Simulation summary

a-InZnO (In:Zn = 1:3), O atom (of those within 4 Å) whose 1s level changes most at an O vacancy (charge 0) | LAK on r²SCAN geometries (remark: such values missed their lab check; a learned potential made the glass; most sites may ionize in a larger cell; some sites aren't minima in HSE06; some sites include a lasting rearrangement of the glass) | size of the quadrupole coupling C_Q of ¹⁷O (mean over 16 sites) 2.36 MHz | size of the quadrupole coupling C_Q of ¹⁷O (lowest of 16 sites) 0.77 MHz | size of the quadrupole coupling C_Q of ¹⁷O (highest of 16 sites) 3.91 MHz | scatter (1σ) of the size of the quadrupole coupling C_Q of ¹⁷O (over 16 sites) 0.74 MHz | size of the quadrupole coupling C_Q of ¹⁷O (mean over the 3 sites where it's bonded to 3 In and 1 Zn) 2.28 MHz | size of the quadrupole coupling C_Q of ¹⁷O (mean over the 8 sites where it's bonded to 1 In and 3 Zn) 2.25 MHz
Rh in Fm-3m, kink in the B step (close-packed, with a triangular microfacet) on the (111) surface, unreconstructed, from the vicinal (9 11 5) surface with kinks 6.7 Å apart and terraces 7.7 Å wide | DFT (PBEsol) (remark: the same calculation in r2SCAN+rVV10 missed its lab check) | kink formation energy 292 meV | mean distance between thermal kinks (estimated at 25 °C for independent kinks) 11000 nm | mean distance between thermal kinks (estimated at 200 °C for independent kinks) 170 nm | mean distance between thermal kinks (estimated at 400 °C for independent kinks) 21 nm
the gas-phase reaction Al(dmap)Cl2 → Al(CH3)Cl2 + CH3N(CH3)CH2CHO, dmap: 1-dimethylamino-2-propoxide | optB88-vdW//PBE0-D3(BJ) (remark: the same calculation in ωB97M-V missed its lab check on main-group barriers; the saddle lies below the separated products) | activation enthalpy at 298 K (one step) 261.4 kJ/mol
amorphous indium tin oxide (In:Sn = 9:1 in atomic ratio) with interstitial hydrogen, simulation cell of 153 atoms, sample ID 5 | DFT (r2SCAN) (remark: a learned potential made the glass; not checked against measurements; the RPA puts such levels lower in energy; the trap may ionise in a larger cell) | transition level below conduction band (+1/-1, between each charge's most stable site) -1.37 eV
amorphous HfO2 with 6.7 OH per nm², carrying the product of Ru(dmbd)(CO)3 → Ru(dmbd)(CO)2* + CO, H2 adsorbed, 1.19 nm² cell | transition-state theory on r²SCAN+rVV10 (remark: not checked against measurements; one patch of a glass that a learned potential made; the precursor's own reaction is doubtful) | log10 of the rate constant of molecular desorption in s⁻¹ (350 °C) 13.0 | log10 of the rate constant of molecular desorption in s⁻¹ (450 °C) 13.0
SiCl2(ads) on the mixed Mo–Si termination of tetragonal MoSi2(110) | optB88-vdW//rev-vdW-DF2 (remark: the same calculation in rev-vdW-DF2 missed its lab check on binding energies) | harmonic free energy of adsorption at 10 Pa (200 °C) -1.06 eV | harmonic free energy of adsorption at 10 Pa (300 °C) -0.80 eV | harmonic free energy of adsorption at 10 Pa (400 °C) -0.55 eV
H-passivated Si(100)-2×1 with each dimer atom bonded to one H, reaction PH3 → PH2* + H* (opening one of the surface's Si-Si bonds), lateral cell area: 1.18 nm² | ωB97M-V//r²SCAN+rVV10 (remark: not checked against measurements) | reaction energy (from the separated reactants to the adsorbed products) -0.38 eV
CH3CHCHC(CH3)O/CoSi(100) with mixed Co/Si termination | rev-vdW-DF2 (remark: this method missed its lab check on binding energies) | harmonic free energy of adsorption at 10 Pa (200 °C) -0.72 eV | harmonic free energy of adsorption at 10 Pa (300 °C) -0.41 eV | harmonic free energy of adsorption at 10 Pa (400 °C) -0.11 eV
tantalum in Im-3m, No. 229, Si_Ta defect | DFT (r2SCAN) | Bader charge of Si -1.13 e | magnetic moment of Si 0.0 μB | relaxation volume -4.8 Å³ | shortest Si-Ta distance 2.85 Å
elementary step CCHOH* + O* → CCHO* + OH* on Ru(0001) | optB88-vdW//rev-vdW-DF2 (remark: not checked against measurements) | reaction energy (each species adsorbed separately) 0.56 eV
cleavage of the BCl2–O2CH bond in gas-phase BCl2(O2CH) | PBE0-D3(BJ)//ωB97X-D3(BJ) (remark: not checked against measurements) | bond dissociation energy at 0 K 5.35 eV
a free-standing (011) film of 8 cation layers cut from polar orthorhombic (Pca21) Hf0.5Zr0.5O2, polar axis c, Hf and Zr in alternate planes, with 1 × (NH2⁻ added on the positive face and H⁺ added on the negative face) per 37 Å² cell | HSE06 on r²SCAN+rVV10 geometries (remark: not checked against measurements; sensitive to the arrangement of H; the k-mesh can miss a band edge) | electron affinity (from the bulk band edge, polarization's positive face) 2.19 eV | electron affinity (from the bulk band edge, polarization's negative face) 1.09 eV
hexagonal close-packed osmium | r²SCAN + SOC + Boltzmann transport | electron mean free path at 295 K, as ρλ over the phonon-limited resistivity (along a) 7.21 nm | electron mean free path at 295 K, as ρλ over the phonon-limited resistivity (along c) 7.20 nm | current-weighted electron mean free path at 295 K (along a) 7.64 nm | current-weighted electron mean free path at 295 K (along c) 7.43 nm
in-layer Fe interstitial defect in free-standing ML 1T-SnS2 | r²SCAN+rVV10 (remark: a further charge may be stable) | most stable charge with Fermi level in mid gap 1 e
wurtzite gallium nitride in P63mc, No. 186, Ga_i defect, total magnetic moment 0 μB for q = +3 and 1 μB for q = +2 | DD-r²SCAN (remark: from an extrapolated curve; such values missed their lab check) | relaxation energy (charge +2, from the geometry of charge +3) 0.90 eV | Huang Rhys factor (charge +2, from the geometry of charge +3) 28
a-In–Ga–Zn–O with cation ratio In:Ga:Zn = 3:1:2, O atom (bonded to 3 In and 1 Zn at 2.02 to 2.26 Å) (the highest in coupling of 3 such), defect-free, melt-quenched sample 4 | LAK on r²SCAN geometries (remark: such values missed their lab check; a learned potential made the glass) | quadrupole coupling C_Q of ¹⁷O 3.53 MHz
an O vacancy with 2 La in place of 2 Hf beside it near the interface of amorphous HfO2 on amorphous In3GaZn2O8, 0.1 Å into the amorphous HfO2 from interface 1 | hybrid DFT (HSE06) (remark: one site in one model; this method missed its lab check) | isotropic O-17 hyperfine coupling of the atom with the most spin (charge state +1) -72.5 MHz
adsorbed F atom (F_ad) on free-standing monolayer 1T-PtS2 | hybrid DFT (HSE06) (remark: such values missed their lab check) | transition level above valence band (+1/0) 1.29 eV | transition level below conduction band (+1/0) 1.39 eV | transition level relative to the vacuum level (+1/0) -5.72 eV | transition level above valence band (0/-1) 2.01 eV | transition level below conduction band (0/-1) 0.68 eV | transition level relative to the vacuum level (0/-1) -5.01 eV
AlMe3 adsorbed on α-cristobalite SiO2(101) with 4.9 Si-CH3 per nm², molecular adsorbate, areal density 0.61 nm⁻² | HSE06-D3//r²SCAN+rVV10 (remark: not checked against measurements) | adsorption energy (against half a free Al2Me6 molecule) 0.04 eV
melt-quenched amorphous InGaZnO4 (quench rate 3 K/ps), In atom (bonded to 6 O; 2.32 Å from the defect) at interstitial H (charge -1; as a hydroxyl; nearest metals In at 2.3 Å, Ga at 2.5 Å, In at 2.5 Å, Ga at 2.8 Å and Zn at 3.0 Å) | DFT (r2SCAN) (remark: such values missed their lab check, which had only other elements; a learned potential made the glass; metals trap two of the electrons, and in HSE06 such forms are almost never as stable as charge +1) | quadrupole coupling C_Q of ¹¹⁵In -160 MHz | field-gradient asymmetry η 0.23
AlCl3I* → AlCl2I* + Cl* on the Al-terminated θ-CuAl2(001) surface | r²SCAN+rVV10//rev-vdW-DF2 (remark: this method puts whole depositions too far uphill) | reaction energy (each species adsorbed separately) -0.03 eV
reaction [Mn(OH)3(H2O)3](aq) ⇌ [Mn(OH)4(H2O)2]⁻(aq) + H⁺(aq) | LC-ωPBE-D3(BJ)/SMD//B3LYP-D4 with no outer waters and a literature proton hydration energy (remark: the same calculation in ωB97M-V/SMD missed its lab check; the method's mean absolute error on like measurements is 4.1 log units; a structure keeps a stray imaginary mode) | pKa at 25 °C 10.7
pair of neutral Mn and W atoms in vacuum, lowest-energy electronic solution found, vs. two non-interacting atoms | scalar-relativistic ωB97M-V (remark: not checked against measurements) | interaction energy (0.7 Å apart) 674.7 eV | interaction energy (0.8 Å apart) 373.7 eV | interaction energy (0.9 Å apart) 212.2 eV
Hf2Cd in I4/mmm | RPBE + Boltzmann transport with electron-phonon scattering (remark: the same calculation in r2SCAN missed its lab check on Hall coefficients for a constant mean free path) | ordinary weak-field Hall coefficient at 295 K (negative if electron-like) (field along a) 20.9 ×10⁻¹⁰ m³/C | ordinary weak-field Hall coefficient at 295 K (negative if electron-like) (field along c) 4.20 ×10⁻¹⁰ m³/C | ordinary weak-field Hall coefficient at 295 K (negative if electron-like) (averaged over directions) 15.4 ×10⁻¹⁰ m³/C | phonon-limited Hall mobility at 295 K (from the means over directions) 38 cm²/(V s)